Computed values

Task: estimate the LAK on r2SCAN geometries result for an O atom (bonded to 1 In and 2 Ga; 3.28 Å from the defect) at an O vacancy (charge 0; the missing O was bonded to 2 In and 1 Ga; nearest metals Ga at 1.7 Å, In at 2.0 Å, In at 2.5 Å, Zn at 2.9 Å and In at 3.0 Å) in amorphous InGaZnO4 generated with a cooling rate of 270 K/ps (remark: such values missed their lab check; a learned potential made the glass).
Answer: nuclear quadrupole coupling constant C_Q of ¹⁷O 4.18 MHz

Q: What does r2SCAN+rVV10 give for the reaction SiHCl(g) → SiHCl* (addition to dangling bonds; the Si atom bridges the two sites) at two bonded surface atoms (bare Si and bare C) on 4H-SiC(11-20) with H on all other sites (1.07 nm² cell)?
A: The change in zero-point energy from the separated reactants to the product is 0.14 eV.

Task: estimate the r2SCAN+rVV10 result for Sc-substituted wurtzite GaN (25% cation-site substitution) ((0001) film at -2% biaxial strain, one quasi-random Ga36Sc12N48 cell, uniform polarization reversal through the layered hexagonal structure).
Answer: volume per cation site (TS) 22.87 Å³, saddle-point c/a ratio 1.609 and computed band gap (at the transition state) 2.68 eV

Task: estimate the r2SCAN+rVV10 result for the 8-cation-layer unsupported (100) slab of anatase TiO2 (space group I41/amd) (bare) (remark: not checked against measurements).
Answer: cation-plane spacing d(1–2), numbered from the outermost plane, mean of top and bottom 1.613 Å, cation-plane spacing d(2–3), numbered from the outermost plane, mean of top and bottom 2.115 Å, cation-plane spacing d(3–4), numbered from the outermost plane, mean of top and bottom 1.727 Å and cation-plane spacing d(4–5), numbered from the outermost plane, mean of top and bottom 2.038 Å